First-principles data

Formula  Space group  Case  Functional  Remark  Result
HfSiO4  No. 141  erbium-for-hafnium substitution (ErHf)  r2SCAN with HSE06 band edges  a further charge may be stable; this method missed its lab check  highest stable charge q 0.00 e; lowest stable charge state -1 e
ordered In0.25Al0.75P  No. 215  lithium-for-aluminum substitution (LiAl), alloy with ordered site occupancies  DD-RSH-CAM  a charge may not be stable  highest stable charge q 4 e
MgZnO2  Pmc21  interstitial Au, an ordered alloy  DD-RSH-CAM  a lower state may be missing; a further charge may be stable; this method missed its lab check  highest stable charge q 3 e; lowest stable charge state 0.00 e
rhombohedral TiBaO3  No. 160  magnesium-for-barium substitution (MgBa)  HSE  the carriers may be the host's own; a charge may not be stable; a further charge may be stable  highest stable charge q 2 e